DFT results

* wurtzite GaN in P63mc, C on Ga's site: r2SCAN Bader charge on C for defect charge state q = +1 1.03 e
* corundum-type Ga2O3, C-for-O substitution: r2SCAN Bader charge on C for defect charge state q = +4 1.19 e, Bader charge on C for defect charge state q = +2 0.05 e, Bader charge on C for defect charge state q = 0 -1.07 e, Bader charge on C for defect charge state q = -1 -1.38 e, Bader charge on C for defect charge state q = -2 -1.65 e
* inverse spinel Zn2SnO4 in P4122, C-for-Zn substitution, lattice site of multiplicity 4 and Wyckoff letter a, bonded to 6 O, bond lengths averaging 2.13 Å: r2SCAN Bader charge on C for defect charge state q = +2 2.30 e
* monoclinic ZrO2 in P21/c, C-for-O substitution, Wyckoff 4e, neighbour shell 3 × Zr + 1 × O, d_avg = 2.21 Å: r2SCAN (remark: this charge state isn't settled) Bader charge on C for defect charge state q = +6 2.33 e, Bader charge on C for defect charge state q = +4 1.07 e, Bader charge on C for defect charge state q = +3 0.54 e, Bader charge on C for defect charge state q = +1 -0.46 e, Bader charge on C for defect charge state q = -1 -1.43 e, Bader charge on C for defect charge state q = -2 -1.73 e
* clean (11-20)-oriented AlN surface, neutral C atom on N's site, A_cell = 1.07 nm²: r²SCAN+rVV10 (remark: charges from the smooth valence density) Bader charge of the C atom (in the top atomic layer) -2.21 e, Bader charge of the C atom (in the second atomic layer) -2.45 e, Bader charge of the C atom (in the third atomic layer) -2.48 e, Bader charge of the C atom (in the fourth atomic layer) -2.43 e, Bader charge of the C atom (in the fifth atomic layer) -2.43 e
* zinc-blende BP, interstitial C atom: r2SCAN Bader charge on C for defect charge state q = +1 -2.13 e, Bader charge on C for defect charge state q = 0 -2.46 e, Bader charge on C for defect charge state q = -1 -2.12 e
* C on N's site in a stack of monoclinic ZrO2(010) between TiN(001) electrodes with 5.5 more O per nm², interface 1, electrode-side interfacial plane, coordination 5 Ti, 9.2×10^13 cm^-2: PBEsol (remark: one site in one model) Q_Bader(C) -1.60 e
* zinc-blende InSb in F-43m, C on Sb's site: r²SCAN+rVV10 Bader charge on C for defect charge state q = -1 -1.29 e
* anatase TiO2, C-for-O substitution: r2SCAN Bader charge on C for defect charge state q = +6 2.40 e, Bader charge on C for defect charge state q = +4 1.18 e, Bader charge on C for defect charge state q = -2 -1.36 e
* β-Si3N4 in P63/m, C-for-N substitution, Wyckoff position 2c, coordinated by 3 Si at an average distance of 1.73 Å: r2SCAN Bader charge on C for defect charge state q = +1 -1.86 e, Bader charge on C for defect charge state q = 0 -2.34 e, Bader charge on C for defect charge state q = -1 -2.92 e
* AlSb, interstitial C atom: r²SCAN+rVV10 Bader charge on C for defect charge state q = +1 -1.86 e, Bader charge on C for defect charge state q = 0 -1.89 e, Bader charge on C for defect charge state q = -1 -2.48 e, Bader charge on C for defect charge state q = -2 -2.51 e
* FeSi-type RuSi, interstitial C atom: r2SCAN Bader charge on C for defect charge state q = +2 -1.80 e, Bader charge on C for defect charge state q = 0 -1.95 e